DFT-LDA gives an ultrathin sheet of TaHf2S5Se (Cm, #8) (2-layer-thick film) (remark: doubtful) a workfunction of 5.4 eV. MACE-MPA-0 (machine-learned potential) gives MgZnSn2O6 (R3) an elastic tensor component C44 of 43.07 GPa, a highest Gamma-point phonon wavenumber of the calculated cell of 595.8 cm⁻¹, a Voigt-Reuss-Hill Poisson ratio ν_VRH of 0.326, a longitudinal sound velocity v_l (polycrystalline) of 6.131 km s⁻¹, a transverse wave speed c_T in a polycrystalline solid of 3.113 km s⁻¹ and a Debye temperature (elastic) of 456.4 K. r²SCAN predicts that a neutral Ga interstitial in In3Ga2AlAs6 (P3m1) (36-atom cell) (remark: doubtful) has a total spin moment per cell of 0.375 Bohr magnetons and a largest atomic spin magnetic moment of 0.026 Bohr magnetons. TPSS predicts that the (10-10) surface of Ge3Si (P63mc) (13.7 Å film, hydrogen-capped) has a CBM depth below vacuum of 3.7 eV.